Computed values

Task: estimate the ωB97M-V//ωB97X-D3(BJ) result for the gas-phase oxidative addition Ru(C2H5)Cp(CO) + HBr → RuH(C2H5)CpBr(CO).
Answer: Eckart tunneling correction factor for the highest transition state at 100 °C 1.3, Eckart tunneling correction factor for the highest transition state at 200 °C 1.2, Eckart tunneling correction factor for the highest transition state at 300 °C 1.1 and Eckart tunneling correction factor for the highest transition state at 400 °C 1.1

Task: estimate the ωB97M-V//ωB97X-D3(BJ) result for the gas-phase reaction CoCp2 + SiCl(OSiH3)3 → CoCpCl + Si(OSiH3)3(cyclo[CHCHCHCHCH]) (second reactant: a molecular model of a chloride; surface modeled: silica).
Answer: Eckart tunnelling factor for the highest TS, 100 °C, quartet pathway 1, Eckart tunnelling factor for the highest TS, 200 °C, quartet pathway 1, Eckart tunnelling factor for the highest TS, 300 °C, quartet pathway 1 and Eckart tunnelling factor for the highest TS, 400 °C, quartet pathway 1

Q: What does ωB97M-V//ωB97X-D3(BJ) give for the gas-phase ligand exchange Sc(acac)3 + BH3 → ScH(acac)2 + BH2OC(CH3)(CHC(CH3)(O)) (acac: acetylacetonate)?
A: The Eckart tunneling correction factor for the highest transition state at 100 °C is 1.2, the Eckart tunneling correction factor for the highest transition state at 200 °C is 1.1, the Eckart tunneling correction factor for the highest transition state at 300 °C is 1.1 and the Eckart tunneling correction factor for the highest transition state at 400 °C is 1.1.

Task: estimate the ωB97M-V//ωB97X-D3(BJ) result for the gas-phase ligand exchange GeCl4 + GeH4 → GeHCl3 + GeH3Cl.
Answer: Eckart tunneling correction factor for the highest transition state at 100 °C 1.1, Eckart tunneling correction factor for the highest transition state at 200 °C 1, Eckart tunneling correction factor for the highest transition state at 300 °C 1 and Eckart tunneling correction factor for the highest transition state at 400 °C 1